Simulation summary

Formula & Symmetry & Case & Functional & Result \\
\hline
W2Ru & P-3m1 & - & r2SCAN+rVV10 & enthalpy of formation 0.23 eV atom⁻¹ \\
β-BeO & - & - & hybrid DFT (HSE06) & electron effective mass m* 0.57 m0 \\
KGdO2 & R-3m & - & DFT (r2SCAN) & net spin moment 1.75 μB per atom \\
C6H10Se6 & C2 & under 6 GPa & revM06 & calculated minimum vertical band gap 3.303 eV \\
trigonal GeSb4Te7 & - & - & SCAN+rVV10 & mean atomic volume 31.1 Å³ per atom \\
Fe3Ir5 & P2/m & - & MACE-MPA-0 (machine-learned potential) & VRH shear modulus G 154.2 GPa; isotropic Young's modulus in the Voigt–Reuss–Hill (VRH) scheme 383.3 GPa; VRH Poisson's ratio 0.243; longitudinal sound velocity v_l (polycrystalline) 5.147 km s⁻¹; transverse elastic wave velocity in the polycrystal 2.999 km s⁻¹; θ_D^el 414.3 K \\
Ru3Ga2B2 & Cmmm & - & TM & density of states N(E) averaged over approximately E_F ± 0.2 eV 0.463 states/eV per atom \\
rhombohedral LaGaO3 & - & shear strain of +5.4% between the [0001] and [1-100] directions & PET-MAD-S 1.6 (machine-learned potential) & strain energy 7.901 meV per atom; tangential stress 4.190 GPa \\
Ti2NiSi2 & P4/mbm & - & optB88-vdW & enthalpy of formation -0.68 eV atom⁻¹ \\
LiMnPO & Pmma & - & DFT (r2SCAN) & mean atomic volume 13.2 Å³ per atom \\
C6H6Cl2N2O & P-1 & - & DFT (LDA) & calculated minimum vertical band gap 2.896 eV \\
Nb3Mo2Ru & Cmmm & (001) in-plane biaxial strain of +1.5%, no out-of-plane cell relaxation & DFT (PBEsol) & density of states N(E) averaged over approximately E_F ± 0.4 eV 0.602 states/eV per atom; strain energy 11.53 meV per atom; average in-plane normal stress (+ tensile, − compressive) 8.043 GPa \\